Calculated properties

## BiInTe3 (P21/m), interstitial O
r2SCAN+rVV10, against HSE06's band edges results
acceptor ionisation energy (EA − EV): 0.42 eV
distance of the deepest charge transition level from the closer band edge: 0.28 eV

## MgHg2Cd2Te5 (I-4m2)
r2SCAN+rVV10 results
magnetic moment per atom: 0.00 μB/atom

## FeB-type TiB, (001) face
r²SCAN results
vacuum work function: 3.52 eV

## LaW4O12 (Im-3m)
PBEsol results
G-modulus: 125 GPa
tensile modulus: 320 GPa